We ran DFT-HSE06 on Ag on Si's site in 4H-SiC (space group P63mc) (4H polytype, charge +1, spin 1, on the hexagonal site of Si, about C1 symmetry, nucleus: C with 3 Si at 1.85 to 1.89 Å and 1 Ag at 2.12 Å, 3.51 Å from the atom with the most spin) and found that its ¹³C Fermi contact term a is 14.1 MHz, its anisotropic ¹³C HFC A_aniso (A∥ = A_iso + 2A_aniso) is 13.7 MHz, its site spin magnetisation (Voronoi-cell integration) is 0.297 electrons, its s-orbital spin population in the atom's PAW sphere is 0.009 electrons and its l = 1 component of the spin population in the atom's PAW sphere is 0.159 electrons.